Simulation summary

AuPtCaSr(1 1 0) surface (F-43m), film thickness 10.2 Å by r2SCAN+rVV10 → WF 2.6 eV
AlFeMnW(1 1 0) surface (F-43m), film thickness 8.2 Å by GGA-PBEsol → WF 5.0 eV
WCr (Pm-3m), (110) surface, 6.4 Å film by r2SCAN meta-GGA → WF 4.9 eV
Heusler HfPd2Sn (Fm-3m), (110) surface, 4.6 Å film by HSE06 hybrid DFT → WF 4.0 eV
Cr2W, (001) surface slab, approximately 13 Å thick, with Mo on the outermost Cr sites by WC → WF 4.3 eV
Nb10C7(1 1 0) surface (C2/m), film thickness 9.7 Å by GGA-PBEsol → WF 3.9 eV
Cu2Ag3(1 1 0) surface (P4mm), film thickness 8.1 Å by MS-PBEl → WF 4.3 eV
AcSbOSe2 (P4/nmm), sheet, 2 layers by DFT-LDA → WF 5.2 eV
ZrMnS3(1 0 0) surface (P2_1/m), film thickness 13.9 Å by GGA-PBEsol → WF 5.0 eV
Au2In, (101) film, about 9 Å thick, with Cu for the outermost In by GGA-PBEsol → WF 5.3 eV
BaNiO2, (100) film, about 14 Å thick, with Se for the outermost O by vdW-DF-cx (remark: doubtful) → WF 3.5 eV
NbAs2 (C2/m), (100) surface, 12.2 Å film by GGA-PBEsol → WF 4.7 eV
SrIr4Ga2Ge4 (I-42m), (001) surface, 13.4 Å film by r2SCAN+SOC → WF 4.7 eV
Fe4PtNi, (110) film, about 8 Å thick (on the ordered crystal's own axes), with Ru for the outermost Fe by r2SCAN meta-GGA (remark: doubtful) → WF 5.3 eV
YLa2Mg5(1 1 0) surface (I4/mmm), film thickness 7.7 Å by r2SCAN meta-GGA → WF 3.3 eV
AlPd2Ba(0 1 0) surface (Pmmn), film thickness 10.4 Å by GGA-PBEsol → WF 3.7 eV
SnGe3 (R-3), (10-10) surface, 9.0 Å film by HISS → WF 4.5 eV
YbPd2Si (Pnma), (010) surface, 10.3 Å film by HSE06 hybrid DFT → WF 3.7 eV
SrLa4Ag5 (P4/mmm), (110) surface, 10.7 Å film by AM05 (remark: doubtful: the cells may differ in a second way, such as a distortion that only some of them made, so their differences needn't come from the stated change) → WF 2.0 eV
Pd4Te(1 0 1) surface (P-42_1c), film thickness 7.9 Å by r2SCAN meta-GGA → WF 4.4 eV
YIrGe (Pnma), (010) surface, 4.3 Å film by HISS → WF 3.2 eV
GaZnNb(1 0 0) surface (P4/nmm), film thickness 5.5 Å by r2SCAN+SOC → WF 4.5 eV
IrSr2N2(0 0 1) surface (I4/mmm), film thickness 18.6 Å by HSE06 hybrid DFT → WF 1.3 eV
GaIrYLa, (010) surface slab, ~10 Å thick, indexed on the ordered crystal's axes, outermost Ga replaced by Al by vdW-DF-C09 → WF 2.5 eV